First-principles data

ordered Mg0.6Hg0.4S [I-4m2], at the lattice parameters of Mg3Hg2Se5 | mTASK | directionally averaged hole effective mass (harmonic mean) 0.831 m_e